First-principles data

With r²SCAN, we obtain for NaLaTiO4 in P4/nmm, #129 (no spin) an E_f of -3.24 eV per atom.
Calculations on La16MnCu15Sb32 in I-42m, #121 with PBEsol yield a calculated energy gap of 0.00 eV.
With HSE06 with spin-orbit coupling, we obtain for CaCdSb2 in Pnma, #62 a HSE06 band gap reduction due to spin-orbit coupling of 0.00 eV.
With HSE06, we obtain for rock-salt CaTe an E_f of -1.85 eV per atom. In the lab, CaTe (Fm-3m) shows a formation enthalpy of -263.6 kJ/mol (B1, 298.15 K).
Calculations on the (101) surface of LaSnO in P4/nmm with PBEsol yield a WF of 3.29 eV.
Calculations on Rb2Sn3O7 in Pnma, #62 with HSE06 yield a calculated energy gap of 3.41 eV.
With r²SCAN, we obtain for CaCu5-type ThCo5 a mass per unit volume of 10.31 g/cc and a cohesive energy of 4.96 eV per atom.
Calculations on Sr4BiV6WO22 in P1, #1 with r²SCAN yield a shear elastic modulus of 34 GPa and a Young's modulus of 89 GPa.